- tetragonal ScAu₄ (I4/m), +1.6% uniaxial strain along [110]: r2SCAN meta-GGA volume 17.8 Å^3/atom
- tetragonal Ba₂SrAu (P4/mmm): DFT (PBEsol) θ_D from the mean sound velocity 128.1 K
- AgAlSe2O8 (C2/m): DFT (PBEsol) static dielectric constant κ 9.3
- cubic Ba₂LaFeO₆ (Fm-3m): LC-ωPBE (remark: not the ground state) magnetic moment per atom 0.30 Bohr magnetons per atom
- ScTiRh4Ge4 (Cmmm): HSE06 hybrid DFT volume 16.1 Å^3/atom
- tetragonal AgAlSiO₄ (I-4): r2SCAN+rVV10 formation energy -2.52 eV/atom
- tetragonal ordered Ga₀.₇₅Al₀.₂₅P (P-4m2), -0.75% biaxial strain in the (001) plane: HSE06 hybrid DFT theoretical E_g (direct) 2.338 eV
- cubic Ba₂Ge (Fm-3m): DFT (PBEsol) G_H 10.22 GPa, Hill-averaged Young's modulus 26.64 GPa, elastic tensor component C11 46.44 GPa, elastic tensor component C12 10.70 GPa, elastic tensor component C44 6.90 GPa, isotropic Poisson ratio (VRH) 0.304
- Cu3In (I4/mmm): DFT (PBEsol) electrical resistivity at 300 K 4.3 uOhm cm
- monoclinic Li₂Mg₂TlGaO₆ (C2), -0.75% biaxial strain in the (001) plane: r2SCAN meta-GGA strain energy 1.077 meV per atom, average of the two in-plane principal stresses (tension taken as positive) -2.351 GPa
- Ca5Ag (P4/mmm): DFT-LDA volume 33.7 Å^3/atom
- Pd2CuAl (Fmmm): r2SCAN meta-GGA density of states N(E) averaged over approximately E_F ± 0.4 eV 0.253 states/eV per atom
- rhombohedral AgCNS (R3m), +1.5% uniaxial strain along [1-100], other dimensions held: DSH theoretical E_g (direct) 5.299 eV
- hexagonal YPt₂Al₃ (P6/mmm): DFT (PBEsol) electrical resistivity at 300 K 24.1 uOhm cm
- Ti4IrAu (P4/mmm): DFT-LDA formation energy -0.54 eV/atom
- tetragonal NaAgMgSiTe₄ (I-4): HSE06 hybrid DFT theoretical E_gap 2.43 eV
- CaZrP2O8 (P-3m1): DFT-LDA incompressibility 99 GPa
- IBr (Cmcm): HSE06+D3 volume 42.1 Å^3/atom
- tetragonal CoNi₂ (I4/mmm), +1% biaxial strain in the (001) plane, other dimensions held: r2SCAN meta-GGA magnetic moment per atom 1.09 Bohr magnetons per atom
- monoclinic LaAlSeS (Pm): HISS incompressibility 55 GPa
- rhombohedral LaPd₂Al (R-3m): HSE12s (remark: without LO-TO splitting) highest-frequency Γ mode without LO–TO splitting 273 cm^-1
- orthorhombic InGaTe₃ (Cmc2₁): PET-OMat-S+D3(BJ) (machine-learned potential) formation energy -0.24 eV/atom
- hexagonal SnSTe (P-6m2): v2-sregTM theoretical E_gap 0.00 eV
- trigonal Cu₂AuSn₂ (P3m1), at 3 GPa: DFT (PBEsol) density of states N(E) averaged over approximately E_F ± 0.2 eV 0.382 states/eV per atom